Calculated properties

| Formula | Symmetry | Functional | Remark | Result |
|---|---|---|---|---|
| Sc3Ru2Zn | P4/mmm, #123 | r2SCAN | - | states at the Fermi level per eV per atom of its element (Sc 3d) 0.57; states at the Fermi level per eV per atom of its element (Ru 4d) 0.39; states at the Fermi level per eV per atom of its element (Zn 3d) 0.016 |
| Tl2Dy2ZrSe6 | C2/m, #12 | r2SCAN+rVV10 | 4f levels left out | energy above hull 18 meV/atom; density 6.67 g/cm³; formation energy with spin-orbit coupling -1.554 eV/atom |